Within r²SCAN+rVV10, H₂O₂ adsorbed on the hydroxylated α-Al₂O₃ (0001) surface (15.3 bridging OH nm⁻²) (coverage 0.73 per nm², intact) is found to have a shortest O-H···O hydrogen bond length, from the adsorbate's H to the acceptor of 1.58 angstrom, a largest change in d(O–H) from the free to the adsorbed molecule of 0.047 angstrom and a largest change in d(O–O) from the free to the adsorbed molecule of 0.003 angstrom. the Zr-Au-Al compound Zr₃Au₂Al (space group Fd3̄m) (r2SCAN structure) was studied in r²SCAN+SOC, where its areal ballistic conductance for transport normal to the (001) plane equals 0.225 ×10¹⁵ S/m², its areal ballistic conductance for transport normal to the (110) plane equals 0.220 ×10¹⁵ S/m² and its areal ballistic conductance for transport normal to the (111) plane equals 0.223 ×10¹⁵ S/m². Within r²SCAN, F solute at the (101̄1)[12̄10] symmetrical tilt grain boundary in hcp Ru (one solute atom per 0.66 nm²) (remark: only its sign was checked against measurements) is found to have a change in ideal work of separation per segregant atom, Rice-Wang thermodynamic model, segregant remaining at its as-fractured site (negative if embrittling) of -3.15 eV and a change in ideal work of separation per area, solute remaining where cleavage leaves it of -0.77 J/m². Within r²SCAN, a pair made of the C vacancy and a N atom occupying a C lattice site in 3C-silicon carbide (in the lowest form on its migration path) (remark: a rival form or path lies close; not checked against measurements) is found to have a lowest principal elastic dipole moment at charge +1 and E_F = E_v (positive sign: defect expands the lattice) of -15.0 eV, a P_2 (principal elastic dipole components ordered P_1 ≤ P_2 ≤ P_3, positive = expansive), q = +1, E_F = E_VBM of -12.9 eV and a largest principal elastic dipole component, q = +1, Fermi level referenced to and set at the VBM (positive sign for lattice dilation) of 8.2 eV. Within r²SCAN ΔSCF on r²SCAN+rVV10 geometries, a surface O atom (bonded to 3 Hf; 3.9 Å below the adsorbate-free surface's top heavy atom) beside intact adsorbed HfCp(NMe2)3 on amorphous HfO2 with 6.7 OH per nm² (coverage 0.84 per nm²) (remark: its lab check passed, but had no case like this; one small patch, and a learned potential made the glass; at best metastable, as a reacted form is lower; a bond of the surface opens) is found to have an O 1s BE (vs. E_vac of the adsorbate-free surface, one-point calibration to experiment) of 534.27 eV, an O 1s relative binding energy (substrate line set to zero) of -0.08 eV, an initial-state part of BE(O 1s) − BE(substrate O 1s) of -0.14 eV and a final-state (screening) contribution to the O 1s binding energy shift from the substrate line of 0.06 eV. Y-doped polar orthorhombic HfO₂ (Pca2₁) with Y on 6.25% of cation sites and charge-compensating vacancies on 1.56% of O sites ((111) film at -2% biaxial strain, one quasi-random Hf30Y2O63 cell) was studied in r²SCAN+rVV10, where its mean Z* of Y equals 3.97 e, its mean Z* of Hf equals 5.17 e and its mean Z* of O equals -2.59 e. Ru_2 cluster on the clean Ta-terminated θ-TaN(0001) surface (lowest form found, unreacted with the surface) was studied in RPBE (remark: the same calculation in r2SCAN+rVV10 missed its lab check), where its E_b/n relative to isolated adatoms (positive = attractive) equals -0.23 eV, its binding energy of one atom to the rest of the adsorbed cluster, relative to an isolated adatom (positive if bound) equals -0.46 eV, its energy per metal atom referenced to the bulk phase of the metal equals -0.32 eV and its average energy per atom needed to remove all atoms of the cluster from the surface to vacuum as free atoms equals 6.30 eV. Within PBEsol on r²SCAN geometries, Ta diffusing by the vacancy mechanism in molybdenum disilicide (MoSi₂) (space group I4/mmm) (on Mo's site, paired with a vacancy of Mo) (remark: not checked against measurements; may not be converged with the cell's size; a structure wasn't relaxed in its final electronic state) is found to have a solute–vacancy binding energy (positive = attractive) of 0.04 eV. The nearest metal to an H on metal at an O vacancy holding two H (charge +2) in amorphous 10:1:1 indium-gallium-zinc oxide was studied in LAK on r²SCAN geometries (remark: such values missed their lab check, which had only other elements; a learned potential made the glass), where its 4-site mean of the magnitude of C_Q = eQV_zz/h for In-115 where the atom in question is In equals 172 MHz, its magnitude of the ¹¹⁵In NQCC C_Q, lowest of 4 In-occupied sites equals 62 MHz, its highest absolute value of C_Q(¹¹⁵In) across 4 sites occupied by indium equals 286 MHz and its variability (1 SD) in the magnitude of the ¹¹⁵In QCC (C_Q) across 4 In-occupied sites equals 97 MHz. an N dangling bond (backed by two Ga and one Al) near the interface of Al2O3 on Al0.25Ga0.75N(0001) (1.3 Å into the Al0.25Ga0.75N from interface 2, the N face, (000-1), of Al0.25Ga0.75N against Al2O3) was studied in r²SCAN (remark: one site in one model; shallow levels aren't counted), where its stable charge state at the VBM of Al₀.₂₅Ga₀.₇₅N equals 0.00 e and its charge state with the lowest formation energy for E_F at the CBM of Al₀.₂₅Ga₀.₇₅N equals -1 e. Within HSE06, near-interface oxygen vacancy in a-HfO₂/a-InGaZn₄O₇ (5.1 Å into the amorphous InGaZn4O7 from interface 2, at a site bonded to 2 Ga + 2 Zn) (remark: one site in one model; shallow levels aren't counted; the defect moves or rebonds away from this site; a lower structure may be missing) is found to have a stable charge q between the valence and conduction band edges of a-InGaZn₄O₇ of 2 e. a N3≡Ga• dangling bond near the Si₃N₄/Al₀.₂₅Ga₀.₇₅N polar-face interfaces (0.6 Å into the Al0.25Ga0.75N from interface 1, the metal face, (0001), of Al0.25Ga0.75N against Si3N4, total charge 0, reaction: Ga-H + HF → Ga-F + H2) was studied in r²SCAN (remark: one path at one site in one model; the bonds that change differ from those named; not checked against measurements), where its product-state energy referenced to the isolated neutral passivated defect and gaseous HF equals -0.65 eV and its reaction energy ΔE_r with non-interacting reactants and non-interacting products equals -1.47 eV. a neutral Ru atom interacting with a neutral Sn atom in vacuum (lowest electronic state found, head-on collision, by centre-of-mass energy) was studied in scalar-relativistic Hartree-Fock (remark: not checked against measurements), where its distance of closest approach at 3000 eV equals 0.509 angstrom. Within harmonic transition-state theory on rev-vdW-DF2, the decomposition of surface-bound SiHCH₃ to surface-bound SiCH₃ and hydrogen adatom on W(110) (remark: this method missed its lab check on barriers) is found to have a base-10 logarithm of the forward reaction rate constant in s⁻¹ at 200 °C of 13.0, a base-10 logarithm of the forward reaction rate constant in s⁻¹ at 300 °C of 13.0, a base-10 logarithm of the forward reaction rate constant in s⁻¹ at 400 °C of 13.1 and a log10 of the site-normalized backward rate constant in s⁻¹ at unit coverages, 300 °C of 9.3. SiH₄ on clean monoclinic ZrO₂(1̄11) (coverage 0.75 per nm², intact) was studied in RPBE-D3//r²SCAN+rVV10 (remark: not checked against measurements; at best metastable, as a reacted form is lower in r2SCAN+rVV10), where its energy of adsorption, negative when adsorption is favorable equals -0.30 eV. Within binary-encounter-Bethe (BEB) theory on Hartree-Fock orbitals with an ωB97M-V threshold, gaseous InH2(OiPr) (name: dihydrido(isopropoxo)indium) (remark: not checked against measurements) is found to have a maximum total electron-impact ionization cross section of 14.8 Å² and an E(σ_max) for electron-impact ionization of 78 eV.